Computed values

thermal ALD of Rh on Rh(111) from Rh(hfac)(CO)2, then B2H6 (doses: 10 Pa for 2 s then 100 Pa for 10 s, with 5 s purges, hfac: hexafluoroacetylacetonate) was studied in a mean-field microkinetic model on rev-vdW-DF2 (worse than guessing on published processes) (remark: this model missed its lab check; the model has no sink for the precursor's carbon, so any that stays limits growth; saturation is unsure, as dense layers rebuild the surface; no growth of Rh, with solid B favoured; that may be false, as this functional puts deposition too far uphill), where its net Rh growth per cycle (200 °C) equals 0.00 atoms/nm², its net Rh growth per cycle (300 °C) equals 0.00 atoms/nm² and its net Rh growth per cycle (400 °C) equals 0.00 atoms/nm².